Task: estimate the GW (G0W0@r²SCAN) result for hexagonal ordered AlTe0.5Se0.5 (space group P-6m2).
Answer: theoretical VBM–CBM gap 2.1 eV

Q: What does r2SCAN give for trigonal Hg4Se5TeZn2 (space group P3m1)?
A: The theoretical VBM–CBM gap is 0.0 eV.

Task: estimate the PBEsol+DMFT result for rhombohedral Mo2N3Ta (space group R32).
Answer: theoretical VBM–CBM gap 0.0 eV

Q: What does LDA give for monoclinic ordered TiSe0.25Te1.75 (space group Pm)?
A: The theoretical VBM–CBM gap is 0.0 eV.

As measured, unstrained AlNTi2 (MAX phase, P63/mmc) has a band gap of 0 eV (a metal, no gap).
Q: What does BLYP give for hexagonal AlNTi2 (space group P6_3/mmc) ((11-20) in-plane biaxial strain of -0.75%)?
A: The theoretical VBM–CBM gap is 0.0 eV.

Experimentally, unstrained Ca2SnO4 (Pbam) has a band gap of 5.05 eV.
Task: estimate the PBEsol result for Ca2SnO4 (space group Pbam) (-1.5% biaxial strain in the (010) plane).
Answer: theoretical VBM–CBM gap 3.0 eV

Q: What does PBE0@PBE give for monoclinic AlNbO4 (space group C2/m) (-1.6% uniaxial strain along [010])?
A: The theoretical VBM–CBM gap is 6.3 eV.

Task: estimate the GLLB-SC result for hexagonal Cl2HY (space group P6_3/mmc) (uniaxial [1-100] strain of +1%, laterally clamped).
Answer: theoretical VBM–CBM gap 7.0 eV

Task: estimate the HSE06 result for tetragonal AlAuTa2 (space group I4/mmm).
Answer: theoretical VBM–CBM gap 0.0 eV

Q: What does r²SCAN+D3(BJ) give for monoclinic SbSe2 (space group C2/m) (initial structure: C2)?
A: The theoretical VBM–CBM gap is 0.9 eV.

Q: What does HSE12 give for orthorhombic Ag3Ba2Ga3SrY3 (space group Imm2)?
A: The theoretical VBM–CBM gap is 0.0 eV.

Q: What does PBEsol+D3(BJ) give for rhombohedral Bi6O8Te (space group R-3)?
A: The theoretical VBM–CBM gap is 1.8 eV.

Task: estimate the HSE06 result for Ga2AlB2P5 (space group R3m).
Answer: theoretical VBM–CBM gap 1.5 eV

Q: What does SOGGA11 give for orthorhombic Si2W3Zr (space group Fmm2)?
A: The theoretical VBM–CBM gap is 0.0 eV.

Q: What does vdW-DF2 give for hexagonal CsPZn (space group P-6m2)?
A: The theoretical VBM–CBM gap is 0.5 eV.

Task: estimate the optB88-vdW result for tetragonal Ca3Y (space group P4/nmm).
Answer: theoretical VBM–CBM gap 0.0 eV

Q: What does r²SCAN+rVV10 give for rhombohedral CGe2Si (space group R-3m)?
A: The theoretical VBM–CBM gap is 0.0 eV.

Task: estimate the HSE06 result for LaMn12 (space group I4/mmm).
Answer: theoretical VBM–CBM gap 0.0 eV

Task: estimate the r²SCAN+D3(BJ)-ATM result for monoclinic Ca2O8SnTi2 (space group C2/m) (+1.5% uniaxial strain parallel to [001]).
Answer: theoretical VBM–CBM gap 3.4 eV

Task: estimate the GW (G0W0@r²SCAN) result for Ba2PbO2S2 (space group P21/m).
Answer: theoretical VBM–CBM gap 2.5 eV

Task: estimate the HSE06 result for monoclinic Br3Cd (space group C2).
Answer: theoretical VBM–CBM gap 3.4 eV

Task: estimate the HSE03 result for BaSrCrSnO6 (space group F-43m) (+3% biaxial strain in the (001) plane).
Answer: theoretical VBM–CBM gap 0.0 eV

Q: What does LDA give for Ti2Se3Te (space group P3m1)?
A: The theoretical VBM–CBM gap is 0.0 eV.

Q: What does HSE06 give for Sr2FeZnO6 (space group Fm-3m) (at 3 GPa)?
A: The theoretical VBM–CBM gap is 0.0 eV.